Simulation summary

Within PBE0-D3(BJ)//ωB97X-D3(BJ), the NCC⁺ + N + 2e⁻ channel in electron ionization of gaseous C2N2 (parent molecule: cyanogen) is found to have a 0 K thermochemical threshold energy of 19.73 eV.

A Mn-for-Ga substitution (MnGa) in beta-Ga2O3 (ground-state structure at each charge state q) was studied in HSE (remark: the supercell may bias an open shell's anisotropy; not checked against measurements), where its dE_f/dε_∥ ((001) biaxial strain, tension positive, charge state -1, E_F = E_VBM) equals -125 meV/% and its formation energy change per unit tensile strain under [100] uniaxial stress, q = -1, E_F at the valence band maximum equals -29 meV/%.

the aqueous oxidation of the Si-Si bond of SiH2-SiH2 in the ring SiH2(SiH2)3 (a cluster model of amorphous silicon) by peracetic acid (3 further explicit waters, etchant at 1 mol/L, multistep oxidation) was studied in r2SCAN-D4/SMD//B3LYP-D4 (remark: this method missed its lab check; the change with temperature is unreliable), where its log10 of the Eyring rate constant per bond (s⁻¹) at 80 °C and 1 M etchant equals 1.7.

Within ωB97M-V without VV10//ωB97X-D3(BJ), gaseous In(O2CH)2 (name: bis(formato)indium) is found to have a permanent dipole moment (PDM) of 0.55 D.

Within r²SCAN, the B–P complex (BSi–PSi) in α-quartz SiO2 (space group P3221) (in the q = 0 charge state) (remark: such values missed their lab check) is found to have an initial-state ΔBE(O 1s) vs. defect-free crystal (single atom at r = 3.0 Å from defect center) of 0.85 eV, an initial-state ΔBE(Si 2p) vs. defect-free crystal (single atom at r = 3.2 Å from defect center) of -0.13 eV, an initial-state ΔBE(Si 2p) vs. defect-free crystal (single atom at r = 3.5 Å from defect center) of -0.11 eV, an initial-state ΔBE(Si 2p) vs. defect-free crystal (single atom at r = 3.6 Å from defect center) of 0.36 eV, an initial-state Si 2p BE shift vs. pristine bulk (one atom at 3.9 Å from the defect center, lower-valued of 2 distinct environments there) of -0.10 eV and an initial-state Si 2p core-level binding energy shift relative to the pristine crystal for an atom 3.9 Å from the defect center (higher value of 2 inequivalent site types at that distance) of 0.42 eV.

the rupture by the aqueous OH⁻ anion of the silicon-silicon bond in the Si(OSiH3)2(SiH3)-SiH3 cluster used to model silicon covered by its native oxide (3 additional explicit H₂O, etchant at 1 mol L⁻¹, associative reaction path) was studied in ωB97M-V/SMD//B3LYP-D4 (remark: this method missed its lab check), where its E_elec(PC) rel. to isolated reactants equals -194.9 kJ mol⁻¹.

anatase TiO2 with 1 La for Ti and 1 P for Ti in 8 formula units (lowest arrangement found, stress-free, space group P1, the ideal anatase cell's axes a ≤ b) was studied in GGA-PBEsol (remark: not checked against measurements; the anatase cell is probably only metastable; the anatase cell is partly reconstructed), where its unit cell parameter a equals 3.838 Å, its b equals 3.903 Å, its c equals 10.419 Å, its V_f.u. equals 38.80 Å^3 and its max(abs(α − 90°), abs(β − 90°), abs(γ − 90°)) equals 4.6 degrees.

Within r2SCAN + Boltzmann transport, CsCl-type IrAl(110) with 7.9 N atoms per nm², deposited at random and annealed (mean of 2 samples, 101 Å² surface cell) (remark: this method missed its lab check on pure metals; a wider cell would probably scatter more) is found to have a surface diffuseness 1 − p (0 = fully specular) of 0.521, a surface-scattering contribution to the resistivity–thickness product per surface, thick-film limit, averaged over current directions of 22.64 μΩ cm nm, a resistivity size-effect coefficient per surface, Δρ × t, thick-film limit, transport along [001] of 18.25 μΩ cm nm and a resistivity size-effect coefficient per surface, Δρ × t, thick-film limit, transport along [1-10] of 26.85 μΩ cm nm.

The reaction Si-H* + InMe3 → Si-InMe2* + CH4 (ligand exchange on a hydrogen-ended surface) on Si(111), with one H on each top Si atom (1.15 nm² cell) was studied in HSE06-D3(BJ)//r2SCAN+rVV10 with a CCSD(T) cluster correction (remark: not checked against measurements), where its E(pre-reaction complex) − E(surface) − E(gas-phase reactant) equals -0.51 eV, its reaction energy from separated reactants to separated products equals -1.28 eV, its ΔE (separated reactants → adsorbed products, before desorption) equals -1.46 eV and its energy of desorption of the volatile reaction product equals 0.17 eV.

an added Ca atom in a-SiBCN (8% H) (E_F = E_g/2 above the VBM) was studied in PBEsol on r2SCAN geometries (remark: not checked against measurements; the glass is a bond-switching model; no lower charge was tried; the guest binds to a flaw of the glass in some cells), where its thermodynamically stable charge state equals 0.00 e.

Within r²SCAN, a Ga atom (bonded to 4 O; 2.87 Å from the defect) at an O vacancy (charge 0; the missing O was bonded to 1 In and 2 Ga; nearest metals Ga at 1.5 Å, In at 1.7 Å, Ga at 2.9 Å, In at 3.0 Å and Zn at 3.2 Å) in a-In–Ga–Zn–O with cation ratio In:Ga:Zn = 4:2:3 (remark: such values missed their lab check; a learned potential made the glass) is found to have a ⁷¹Ga quadrupolar coupling constant C_Q of 34.9 MHz and a η_Q of 0.55.

Within HSE, an Er-for-Cd substitution (ErCd) in zincblende CdS (space group F-43m) (using elemental reference phases for the atomic chemical potentials) (remark: the guest's 4f shell is frozen; not checked against measurements) is found to have a formation energy with the Fermi level at midgap of -3.38 eV, an equilibrium charge state for a mid-gap Fermi level of 1 e and a defect formation energy at the valence band maximum (q = +1) of -4.43 eV.